Computed values

* Sc5ZrGa6 (Cmmm): DFT-r2SCAN C_abs/V of a small sphere in water (400–700 nm) 13 μm²/μm³, C_abs/V of a small sphere in water (700–1350 nm) 3.8 μm²/μm³
* Zr2RuAg (P4/mmm): DFT-r2SCAN C_abs/V of a small sphere in water (400–700 nm) 16 μm²/μm³, C_abs/V of a small sphere in water (700–1350 nm) 5.5 μm²/μm³
* BaMg6Tl2 (P4/mmm): DFT-r2SCAN C_abs/V of a small sphere in water (400–700 nm) 13 μm²/μm³, C_abs/V of a small sphere in water (700–1350 nm) 3.7 μm²/μm³
* Pd5Au2Al (I4/mmm): DFT-r2SCAN C_abs/V of a small sphere in water (400–700 nm) 18 μm²/μm³, C_abs/V of a small sphere in water (700–1350 nm) 3.7 μm²/μm³
* ScTiSnC (P63mc): DFT-r2SCAN C_abs/V of a small sphere in water (400–700 nm) 14 μm²/μm³, C_abs/V of a small sphere in water (700–1350 nm) 5.1 μm²/μm³
* Y4GeAs2Se (P2/m): DFT-r2SCAN C_abs/V of a small sphere in water (400–700 nm) 13 μm²/μm³, C_abs/V of a small sphere in water (700–1350 nm) 7.1 μm²/μm³
* tetragonal LaC2 (I4/mmm): DFT-r2SCAN C_abs/V of a small sphere in water (400–700 nm) 54 μm²/μm³, C_abs/V of a small sphere in water (700–1350 nm) 6.3 μm²/μm³
* PdTi3S6 (R-3): DFT-r2SCAN C_abs/V of a small sphere in water (400–700 nm) 16 μm²/μm³, C_abs/V of a small sphere in water (700–1350 nm) 8.1 μm²/μm³